Within vdW-DF2, HfTa3Mn8 (P3m1) (remark: doubtful: it includes the strain energy of another functional's geometry) is found to have a ΔE_f of -0.2 eV per atom.

Within LAK, PdAu2Ag5 (Pbam) (remark: doubtful: it includes the strain energy of another functional's geometry) is found to have a ΔE_f of 0.0 eV per atom.

Mo2AsP2 (Cm) was studied in PBEsol, where its ΔE_f equals -0.5 eV per atom.

Within PBEsol, MgCdCoAs2O8 (P1) is found to have a ΔE_f of -1.4 eV per atom.

Within PBEsol, TaNb2Si2 (P4/mbm) is found to have a ΔE_f of -0.7 eV per atom.

Ca3AgAu2PSb2 (Amm2) was studied in PBEsol, where its ΔE_f equals -0.7 eV per atom.

TaSn2S4Se2 (Cm) was studied in HSE06+D3(BJ) (remark: doubtful: it includes the strain energy of another functional's geometry), where its ΔE_f equals -0.6 eV per atom.

Within PBEsol, Cs4Te3Se3 (P1) is found to have a ΔE_f of -0.8 eV per atom.

Sr3CaAu2O4Cl2 (Pm) was studied in HSE06, where its ΔE_f equals -2.2 eV per atom.

Within PET-OMat-S (machine-learned potential), TiWRu3Co2Ni (I2_12_12_1) is found to have a ΔE_f of -0.2 eV per atom.

Within r2SCAN, Ag3Cd2BiO6 (C2/m) is found to have a ΔE_f of -0.8 eV per atom.

Within SG4, Ba3In2AsP3 (Cm) (remark: doubtful: it includes the strain energy of another functional's geometry) is found to have a ΔE_f of -0.7 eV per atom.

Within PBEsol, LiScAuAl (F-43m) is found to have a ΔE_f of -0.7 eV per atom.

Within TM, Ti3Pt2NiGe3 (Imm2) (remark: doubtful: it includes the strain energy of another functional's geometry) is found to have a ΔE_f of -0.8 eV per atom.

Within LDA, CsRbHCl (R3m) (remark: doubtful: it includes the strain energy of another functional's geometry) is found to have a ΔE_f of -1.2 eV per atom.

Within PBEsol, ScMoCr4 (F-43m) is found to have a ΔE_f of 0.0 eV per atom.

An atomically thin sheet of HRhS2 (Pmn2_1) (1-layer) was studied in rVV10, where its ΔE_f equals -0.4 eV per atom.

Within r2SCAN, a sheet of ZrReS4 (C2/m) (1 layer) (remark: doubtful: it includes the strain energy of another functional's geometry) is found to have a ΔE_f of -1.0 eV per atom.

Within HSE06, Ti3Fe4Ga (P4/mmm) (remark: doubtful: it includes the strain energy of another functional's geometry) is found to have a ΔE_f of 0.1 eV per atom.

Within PET-OMAD-S (machine-learned potential), ScZrGa4 (Imm2) is found to have a ΔE_f of -0.6 eV per atom.

Within PBEsol+D3, Ba3Pb5O8 (I4mm) (remark: doubtful: it includes the strain energy of another functional's geometry) is found to have a ΔE_f of -1.7 eV per atom.

scheelite-type lutetium orthovanadate (I4_1/a) was studied in r2SCAN+D3(BJ)-ATM (remark: doubtful: it includes the strain energy of another functional's geometry), where its ΔE_f equals -3.3 eV per atom.

Sb2Si3S9 (P6_3/m) was studied in PET-MAD-S 1.6 (machine-learned potential), where its ΔE_f equals -0.5 eV per atom.

SrPtAs2 (Cmcm) was studied in r2SCAN, where its ΔE_f equals -0.9 eV per atom.